DFT results

| Crystal | Case | Theory | Remark | Result |
|---|---|---|---|---|
| amorphous In-Ga oxide (In:Ga = 2:1) | O atom (neighbours Ga at 1.92 Å (which has 5 O), In at 2.06 Å (6 O), In at 2.13 Å (6 O)), defect-free, quenched sample 3, 1 eV broadening, energy scale calibrated to ZnO's measured peak | r2SCAN with a full core hole | not checked against measurements; a learned potential made the glass | O K-edge σ_abs at peak 1 of 3 0.78 Mb; maximum cross-section σ_max of O K-edge absorption peak 2 of 3 0.79 Mb; O K-edge absorption cross section at the 3rd of 3 peaks 0.49 Mb |
| a-In-Zn-O (cation ratio In:Zn = 2:1) | O atom (neighbours Zn at 1.97 Å (which has 4 O), In at 2.05 Å (6 O), In at 2.15 Å (5 O), Zn at 2.30 Å (5 O)), defect-free, quenched sample 1, 1 eV broadening, energy scale calibrated to ZnO's measured peak | r2SCAN with a full core hole | not checked against measurements; a learned potential made the glass | O K-edge σ_abs at peak 1 of 3 0.91 Mb; maximum cross-section σ_max of O K-edge absorption peak 2 of 3 0.77 Mb; O K-edge absorption cross section at the 3rd of 3 peaks 0.83 Mb |
| amorphous In-Ga-Zn oxide (In:Ga:Zn = 1:1:2) | O atom (neighbours Zn at 1.96 Å (which has 4 O), Zn at 2.04 Å (4 O), In at 2.15 Å (6 O), In at 2.15 Å (5 O)), defect-free, quenched sample 6, 1 eV broadening, energy scale calibrated to ZnO's measured peak | r2SCAN with half a core hole | not checked against measurements; a learned potential made the glass | O K-edge σ_abs at peak 1 of 5 0.81 Mb; maximum cross-section σ_max of O K-edge absorption peak 2 of 5 1.16 Mb; O K-edge absorption cross section at the 3rd of 5 peaks 0.74 Mb; O K-edge XAS peak cross-section (peak 4 of 5) 0.51 Mb; O K-edge XAS peak cross-section (peak 5 of 5) 0.48 Mb |
| amorphous Ga-Zn oxide (Ga:Zn = 1:1) | O atom (neighbours Ga at 1.83 Å (which has 4 O), Zn at 1.88 Å (3 O), Zn at 1.95 Å (4 O)), defect-free, quenched sample 3, 1 eV broadening, energy scale calibrated to ZnO's measured peak | r2SCAN with a full core hole | not checked against measurements; a learned potential made the glass | O K-edge σ_abs at peak 1 of 3 0.91 Mb; maximum cross-section σ_max of O K-edge absorption peak 2 of 3 0.96 Mb; O K-edge absorption cross section at the 3rd of 3 peaks 0.45 Mb |
| amorphous In-Ga-Zn oxide (In:Ga:Zn = 1:4:1) | O atom (of a hydroxyl; neighbours Ga at 1.89 Å (which has 4 O), In at 2.35 Å (6 O), Zn at 2.38 Å (5 O); H at 0.970 Å; 0.97 Å from the defect) at interstitial H (charge +1; as a hydroxyl; nearest metals Ga at 2.4 Å, In at 2.7 Å, Ga at 3.0 Å, Zn at 3.1 Å and Ga at 3.4 Å), 1 eV broadening, energy scale calibrated to ZnO's measured peak | r2SCAN with half a core hole | not checked against measurements; a learned potential made the glass | O K-edge σ_abs at peak 1 of 3 1.43 Mb; maximum cross-section σ_max of O K-edge absorption peak 2 of 3 1.10 Mb; O K-edge absorption cross section at the 3rd of 3 peaks 0.66 Mb |
| a-InGaZnO4 (low density, 5.24 g/cc) | O atom (neighbours Ga at 1.86 Å (which has 3 O), In at 2.12 Å (5 O), In at 2.19 Å (5 O); 3.13 Å from the defect) at an O vacancy (charge 0; the missing O was bonded to 1 In, 1 Ga and 2 Zn; nearest metals Ga at 1.5 Å, In at 1.9 Å, Zn at 2.4 Å, Zn at 2.5 Å and Zn at 3.6 Å), 1 eV broadening, energy scale calibrated to ZnO's measured peak | r2SCAN with a full core hole | not checked against measurements; a learned potential made the glass | O K-edge σ_abs at peak 1 of 3 0.86 Mb; maximum cross-section σ_max of O K-edge absorption peak 2 of 3 0.65 Mb; O K-edge absorption cross section at the 3rd of 3 peaks 0.67 Mb |
| amorphous 2:1:3 indium-gallium-zinc oxide | O atom (neighbours In at 2.00 Å (which has 6 O), In at 2.10 Å (6 O), In at 2.10 Å (5 O); 3.4 Å from the defect) at an O vacancy (charge 0; the missing O was bonded to 2 In and 2 Zn; nearest metals Zn at 1.6 Å, In at 1.7 Å, In at 2.4 Å, Zn at 2.4 Å and Zn at 3.7 Å), 1 eV broadening, energy scale calibrated to ZnO's measured peak | LAK with a full core hole on r2SCAN geometries | not checked against measurements; a learned potential made the glass | O K-edge σ_abs at peak 1 of 3 0.97 Mb; maximum cross-section σ_max of O K-edge absorption peak 2 of 3 0.66 Mb; O K-edge absorption cross section at the 3rd of 3 peaks 0.74 Mb |
| a-In-Zn-O (cation ratio In:Zn = 5:1) | O atom (neighbours In at 2.08 Å (which has 5 O), In at 2.12 Å (5 O), In at 2.15 Å (6 O); 3.88 Å from the defect) at an O vacancy (charge 0; the missing O was bonded to 3 In; nearest metals In at 1.6 Å, In at 1.7 Å, In at 2.0 Å and In at 3.8 Å), 1 eV broadening, energy scale calibrated to ZnO's measured peak | r2SCAN with a full core hole | not checked against measurements; a learned potential made the glass | O K-edge σ_abs at peak 1 of 4 0.60 Mb; maximum cross-section σ_max of O K-edge absorption peak 2 of 4 0.83 Mb; O K-edge absorption cross section at the 3rd of 4 peaks 0.76 Mb; O K-edge XAS peak cross-section (peak 4 of 4) 0.46 Mb |
| amorphous In-Ga-Zn oxide (In:Ga:Zn = 3:1:1) | O atom (neighbours Zn at 1.87 Å (which has 4 O), Ga at 1.92 Å (6 O), In at 2.03 Å (6 O)), defect-free, quenched sample 8, 1 eV broadening, energy scale calibrated to ZnO's measured peak | r2SCAN with a full core hole | not checked against measurements; a learned potential made the glass | O K-edge σ_abs at peak 1 of 4 0.88 Mb; maximum cross-section σ_max of O K-edge absorption peak 2 of 4 0.83 Mb; O K-edge absorption cross section at the 3rd of 4 peaks 0.80 Mb; O K-edge XAS peak cross-section (peak 4 of 4) 0.89 Mb |
| amorphous In-Zn oxide (In:Zn = 1:2) | O atom (neighbours Zn at 1.97 Å (which has 4 O), Zn at 2.00 Å (4 O), In at 2.12 Å (6 O), Zn at 2.19 Å (5 O)), defect-free, quenched sample 3, 1 eV broadening, energy scale calibrated to ZnO's measured peak | r2SCAN with half a core hole | not checked against measurements; a learned potential made the glass | O K-edge σ_abs at peak 1 of 3 0.93 Mb; maximum cross-section σ_max of O K-edge absorption peak 2 of 3 1.11 Mb; O K-edge absorption cross section at the 3rd of 3 peaks 0.50 Mb |
| a-In-Ga-O (cation ratio In:Ga = 1:5) | O atom (neighbours Ga at 1.85 Å (which has 4 O), Ga at 1.92 Å (5 O), Ga at 1.94 Å (4 O)), defect-free, quenched sample 2, 1 eV broadening, energy scale calibrated to ZnO's measured peak | r2SCAN with a full core hole | not checked against measurements; a learned potential made the glass | O K-edge σ_abs at peak 1 of 3 1.58 Mb; maximum cross-section σ_max of O K-edge absorption peak 2 of 3 0.53 Mb; O K-edge absorption cross section at the 3rd of 3 peaks 0.53 Mb |
| amorphous Ga2O3 | O atom (neighbours Ga at 1.80 Å (which has 4 O), Ga at 1.83 Å (4 O), Ga at 1.92 Å (5 O)), defect-free, quenched sample 5, 1 eV broadening, energy scale calibrated to ZnO's measured peak | r2SCAN with half a core hole | not checked against measurements; a learned potential made the glass | O K-edge σ_abs at peak 1 of 3 1.12 Mb; maximum cross-section σ_max of O K-edge absorption peak 2 of 3 1.14 Mb; O K-edge absorption cross section at the 3rd of 3 peaks 0.61 Mb |
| a-Ga-Zn-O (cation ratio Ga:Zn = 2:1) | O atom (neighbours Ga at 1.92 Å (which has 4 O), Zn at 1.94 Å (4 O), Zn at 2.00 Å (4 O), Zn at 2.16 Å (4 O)), defect-free, quenched sample 4, 1 eV broadening, energy scale calibrated to ZnO's measured peak | LAK with a full core hole on r2SCAN geometries | not checked against measurements; a learned potential made the glass | O K-edge σ_abs at peak 1 of 4 1.18 Mb; maximum cross-section σ_max of O K-edge absorption peak 2 of 4 0.70 Mb; O K-edge absorption cross section at the 3rd of 4 peaks 0.54 Mb; O K-edge XAS peak cross-section (peak 4 of 4) 0.47 Mb |
| a-Ga-Zn-O (cation ratio Ga:Zn = 1:5) | O atom (neighbours Ga at 1.84 Å (which has 4 O), Zn at 1.87 Å (3 O), Zn at 1.94 Å (4 O); 2.41 Å from the defect) at an O vacancy (charge +2; the missing O was bonded to 1 Ga and 3 Zn; nearest metals Zn at 2.1 Å, Zn at 2.2 Å, Zn at 2.3 Å, Ga at 2.4 Å and Zn at 3.5 Å), 1 eV broadening, energy scale calibrated to ZnO's measured peak | r2SCAN with half a core hole | not checked against measurements; a learned potential made the glass; includes a lasting rearrangement of the glass | O K-edge σ_abs at peak 1 of 2 1.10 Mb; maximum cross-section σ_max of O K-edge absorption peak 2 of 2 0.44 Mb |
| a-Ga-Zn-O (cation ratio Ga:Zn = 5:1) | O atom (neighbours Ga at 1.83 Å (which has 4 O), Ga at 1.83 Å (4 O), Ga at 1.98 Å (5 O)), defect-free, quenched sample 7, 1 eV broadening, energy scale calibrated to ZnO's measured peak | LAK with a full core hole on r2SCAN geometries | not checked against measurements; a learned potential made the glass | O K-edge σ_abs at peak 1 of 4 0.98 Mb; maximum cross-section σ_max of O K-edge absorption peak 2 of 4 0.98 Mb; O K-edge absorption cross section at the 3rd of 4 peaks 0.75 Mb; O K-edge XAS peak cross-section (peak 4 of 4) 0.39 Mb |
| amorphous 10:1:1 indium-gallium-zinc oxide | O atom (neighbours In at 2.11 Å (which has 5 O), In at 2.17 Å (5 O), In at 2.17 Å (6 O), In at 2.18 Å (6 O)), defect-free, quenched sample 6, 1 eV broadening, energy scale calibrated to ZnO's measured peak | LAK with a full core hole on r2SCAN geometries | not checked against measurements; a learned potential made the glass | O K-edge σ_abs at peak 1 of 4 1.11 Mb; maximum cross-section σ_max of O K-edge absorption peak 2 of 4 0.67 Mb; O K-edge absorption cross section at the 3rd of 4 peaks 0.69 Mb; O K-edge XAS peak cross-section (peak 4 of 4) 0.33 Mb |